Formula & Symmetry & Case & Theory & Result & measured \\
\hline
AgBa2TlI6 & R3 & - & GGA-PBEsol & elastic-constant Debye temperature T_D 79.40 K & - \\
Mg2SiO4 & Cmc21 & +2.4% biaxial strain in the (001) plane & HSE06+BSE & refractive index at 589 nm including excitonic effects 1.814 & unstrained Mg2SiO4 (forsterite): refractive index 1.65 (approximate mean index) \\